CH₃ adsorbed on a (0001) ruthenium surface already carrying 1.9 ethylcyclopentadienyl ligands per square nanometer, in-plane cell area 1.59 nm² / rev-vdW-DF2 (remark: this method missed its lab check on clean surfaces; the clean surface's cell may differ in width) / shift in adsorption energy vs. the clean surface (positive if weaker): 0.25 eV
H₂ adsorbed on the Mo(321) surface precovered with 13.5 × 10^14 H atoms/cm², in-plane cell area 1.11 nm² / r2SCAN+rVV10//rev-vdW-DF2 (remark: the same calculation in rev-vdW-DF2 missed its lab check on clean surfaces; it may split as it lands) / shift in adsorption energy vs. the clean surface (positive if weaker): 0.26 eV